Calculated properties

[r2SCAN] HAsO2 (Pc): theoretical least direct gap = 4.93 eV